crystal & symmetry & case & experiment & method & remark & result \\
\hline
ordered Cd$_{0.5}$Hg$_{0.5}$S & R3m & P = 3 GPa & - & r2SCAN+D3(BJ)-ATM & - & cell volume per atom 24.3 Å³/atom \\
RaSrBr4 & R-3m & - & - & DFT (r2SCAN) & - & relative permittivity ε$_r$ (electronic contribution, averaged over directions) 3.050; mean long-wavelength refractive index 1.746; refractive index difference n$_e$ − n$_o$ 0.001 \\
Cu1 Mo1 Zn1 & P4mm & - & - & DFT-PBEsol & - & bulk modulus K 175 GPa \\
Fe2 Ni2 Tl1 & R$\bar{3}$m & - & - & DFT-PBEsol & - & lowest ω$_{opt}$(Γ) (< 0 if imaginary) 134.3 cm^-1 \\
F2 S2 Sb1 Sc1 & Pmn2$_1$ & - & - & HSE06+D3(BJ) & - & ΔH$_f$ -2.17 eV atom⁻¹ \\
Ag1 Ge1 Sb1 & F$\bar{4}$3m & lattice parameters set to AgSnSb values & - & DFT-PBEsol & - & calculated energy gap 0.00 eV \\
Rh2ZnIn & P4/mmm & on the lattice of Rh2ZnAl & - & hybrid DFT (HSE06) & without LO-TO splitting & highest-frequency Γ mode without LO–TO splitting 262 cm^-1 \\
Ag2 Hg1 S4 Si1 & I$\bar{4}$2m & - & - & DFT-PBEsol & without LO-TO splitting & highest-frequency Γ mode without LO–TO splitting 496 cm^-1 \\
Hf3GeO8 & Pmmm & - & - & DFT (r2SCAN) & - & mass density 8.611 g/cm³; mean NN distance 2.011 angstrom; a-axis length 3.143 angstrom; lattice constant b 6.680 angstrom; cell length c 6.761 angstrom; mean bond length between the Hf site and its 6 nearest neighbours 2.071 angstrom \\
Cd4SSe3 & Pmmm & - & - & DFT-PBEsol & without LO-TO splitting & highest-frequency Γ mode without LO–TO splitting 204 cm^-1 \\
Hg1 Se1 Sn1 Te1 & P3m1 & lattice parameters set to HgZnSeTe values & - & HISS & - & calculated energy gap 0.00 eV \\
Al1 W2 & I4/mcm & - & - & DFT-PBEsol & - & cell volume per atom 15.1 Å³/atom \\
Al1 As1 B2 P2 & Imm2 & P = 2.5 GPa & - & hybrid DFT (HSE06) & - & calculated smallest direct gap 1.001 eV \\
C6 Sr1 & R$\bar{3}$m & - & - & hybrid DFT (HSE06) & - & ΔH$_f$ -0.10 eV atom⁻¹ \\
As2 Cd1 & I4$_1$22 & P = 4.5 GPa & As2 Cd1 (tetragonal, I4122) at ambient pressure: a = 7.95, c = 4.68 Å, density 5.64 g/cm³ & DFT-PBEsol & - & a-axis length 7.661 angstrom; cell length c 4.637 angstrom; mass density 6.400 g/cm³; mean NN distance 2.500 angstrom; min. As–1NN distance 2.442 angstrom; longest center-to-vertex distance in the As coordination polyhedron 2.617 angstrom \\
Sc2MnIr2Sn & P-3m1 & - & - & DFT (r2SCAN) & - & lowest ω$_{opt}$(Γ) (< 0 if imaginary) 84.73 cm^-1 \\
Cs2 F1 Rb1 Te1 & P4/mmm & - & - & DFT-PBEsol & - & stiffness matrix element C13 10.59 GPa; stiffness matrix element C33 34.48 GPa; stiffness matrix element C44 10.96 GPa; VRH Poisson's ratio 0.259; isotropic aggregate V$_P$ 2.719 km s⁻¹; polycrystalline transverse sound velocity 1.551 km s⁻¹ \\
C5 Si2 Ti1 W2 & P3m1 & - & - & hybrid DFT (HSE06) & - & density of electronic states g(E) within roughly 0.2 eV on either side of the Fermi level 0.365 states/eV per atom \\
ordered CuIn$_{0.5}$Ga$_{0.5}$TeSe & P1 & - & - & PET-OMAD-S (machine-learned potential) & - & Voigt–Reuss–Hill shear modulus 21.86 GPa; Young's modulus (Voigt–Reuss–Hill average) 58.04 GPa; VRH Poisson's ratio 0.328; isotropic aggregate V$_P$ 3.794 km s⁻¹; polycrystalline transverse sound velocity 1.921 km s⁻¹; θ$_D$ from the mean sound velocity 218.1 K \\
wurtzite MgSe & P6$_3$mc & - & - & PET-OMAD-S (machine-learned potential) & - & Voigt–Reuss–Hill shear modulus 11.25 GPa; Young's modulus (Voigt–Reuss–Hill average) 31.34 GPa; energy difference ΔE with respect to the zincblende phase -5.69 meV/atom; VRH Poisson's ratio 0.393; isotropic aggregate V$_P$ 4.409 km s⁻¹; polycrystalline transverse sound velocity 1.852 km s⁻¹ \\
F1 Mg1 O1 & C2/m & - & - & hybrid DFT (HSE06) & - & calculated energy gap 5.89 eV \\
C2 Nb3 P2 Ti1 & P3m1 & - & - & DFT-PBEsol & - & bulk modulus K 232 GPa \\
ordered Rb$_{0.75}$K$_{0.25}$CuO & Imm2 & - & - & hybrid DFT (HSE06) & - & mass density 3.567 g/cm³; mean NN distance 2.149 angstrom; a-axis length 5.411 angstrom; lattice constant b 10.16 angstrom; cell length c 10.39 angstrom; average distance between K and its 2 nearest neighbours 2.801 angstrom \\
Hf1 Ni4 Pt1 & F$\bar{4}$3m & - & - & SevenNet-l3i5 (machine-learned potential) & - & cell volume per atom 12.8 Å³/atom \\
Li1 Nb3 O8 & Cm & - & - & DFT-PBEsol & without LO-TO splitting & highest-frequency Γ mode without LO–TO splitting 947 cm^-1 \\
NbTi & Cmmm & on the lattice of NbAl & - & hybrid DFT (HSE06) & - & calculated energy gap 0.00 eV \\
VIr3Al2 & P4/mmm & - & - & AM05 & - & calculated energy gap 0.00 eV \\
Be1 Cu2 Ge1 Se4 & I$\bar{4}$2m & - & - & BLYP & - & density of electronic states g(E) within roughly 0.4 eV on either side of the Fermi level 0.371 states/eV per atom \\
H2 Hf1 Se1 & R3m & - & - & optB88-vdW & without LO-TO splitting & highest-frequency Γ mode without LO–TO splitting 1396 cm^-1 \\
ordered LaYP$_{0.5}$Sb$_{0.5}$Bi & P2/m & - & - & MN15-L & - & density of electronic states g(E) within roughly 0.4 eV on either side of the Fermi level 0.204 states/eV per atom \\
Cl2 Hf1 Se2 & P$\bar{1}$ & - & - & rVV10 & - & calculated energy gap 1.29 eV \\
Cu1 In3 Mg3 Rh2 & P$\bar{6}$2m & - & - & PBEsol+DMFT & - & highest long-lived on-site d-electron moment in the paramagnetic (PM) phase 0.079 Bohr magnetons; largest instantaneous d-shell magnetic moment 1.091 Bohr magnetons; mass enhancement factor 1.069 \\